Ga(NEt2)3 adsorbed on hydroxylated α-Al2O3(0001), with 15.3 bridging OH per nm², adsorbed as the whole molecule, 0.73 per square nanometre
functional: ωB97M-V//r²SCAN+rVV10
remark: not checked against measurements; counts from the monomer, though the vapour can be largely dimers; a bond of the surface opens
ΔE_ads (negative means binding): -1.46 eV

(3-aminopropyl)triethoxysilane adsorbed on amorphous SiO2 with 2.1 OSiMe3 and 2.1 OH per nm², adsorbed as the whole molecule, 0.69 per square nanometre
functional: RPBE-D3//r²SCAN+rVV10
remark: not checked against measurements; distant slab atoms move, so it may depend on the cell's size; one small patch, and a learned potential made the glass; the surface is metastable, as it has a lower form
ΔE_ads (negative means binding): -1.26 eV

SF6 adsorbed on silicon (100)-(2×1) terminated with one F per dimer atom, adsorbed as the whole molecule, 0.85 per square nanometre
functional: HSE06-D3//r²SCAN+rVV10
remark: not checked against measurements; at best metastable, as a reacted form is lower in r2SCAN+rVV10
ΔE_ads (negative means binding): -0.22 eV

Pt(MeCp)Me3 adsorbed on bare TiN(111), ending in Ti, coverage 1.08 per nm², intact
functional: rev-vdW-DF2
remark: the same calculation in r2SCAN+rVV10 missed its lab check; partly dissociated, with a bond stretched by over 18%; may include a change of the slab's magnetic state; at best metastable, as a reacted form is lower in r2SCAN+rVV10
ΔE_ads (negative means binding): -2.69 eV

TiCp(NMe2)3 adsorbed on bare Cu(111), adsorbed as the whole molecule, 0.67 per square nanometre
functional: vdW-DF2
remark: the same calculation in r2SCAN+rVV10 missed its lab check
ΔE_ads (negative means binding): -0.71 eV

AlH2(C5H7O2) at the Al/Rh-terminated RhAl (110) surface, acac: acetylacetonate
functional: RPBE//rev-vdW-DF2
remark: the same calculation in rev-vdW-DF2 missed its lab check
binding energy to the surface (negative if bound): -2.30 eV
formation energy w.r.t. Al(s) + CH4(g) + H2O(g) + H2(g): 2.88 eV

NO adsorbed on the (110) facet of tetragonal-phase MoSi2 terminated by molybdenum and silicon
functional: RPBE//rev-vdW-DF2
remark: the same calculation in rev-vdW-DF2 missed its lab check; some starts fell apart, so it may be short-lived
binding energy to the surface (negative if bound): -2.31 eV
E_form (ref. NH3(g), H2O(g), H2(g)): 1.79 eV

Mo(NMe2)4 adsorbed on Si0.5Ge0.5(100)-(2×1), with one H on each dimer atom, coverage 0.82 per nm², intact
functional: rev-vdW-DF2//r²SCAN+rVV10
remark: not checked against measurements; the gap nearly closes, so it's sensitive to the cell and method; one random arrangement of the alloy
ΔE_ads (negative means binding): -0.68 eV

GaEt3 adsorbed on a free monolayer of h-BN, coverage 0.74 per nm², intact
functional: r²SCAN+rVV10
remark: not checked against measurements
ΔE_ads (negative means binding): -0.68 eV

SiH2(NMe2)2 adsorbed on bare monoclinic HfO2(-111), adsorbed as the whole molecule, 0.76 per square nanometre
functional: r²SCAN+rVV10
remark: not checked against measurements
ΔE_ads (negative means binding): -2.37 eV

EtSH adsorbed on hydroxylated anatase TiO2(001), with 4.7 terminal OH per nm², adsorbed as the whole molecule, 0.78 per square nanometre
functional: r²SCAN+rVV10
remark: not checked against measurements; the real surface's reconstruction is left out
ΔE_ads (negative means binding): -0.68 eV

CH3CCH adsorbed on Si-terminated C49-TiSi2(021) (axes a < c < b)
functional: RPBE//rev-vdW-DF2
remark: the same calculation in rev-vdW-DF2 missed its lab check
binding energy to the surface (negative if bound): -1.40 eV
formation energy referenced to gas-phase CH4 and H2: 3.56 eV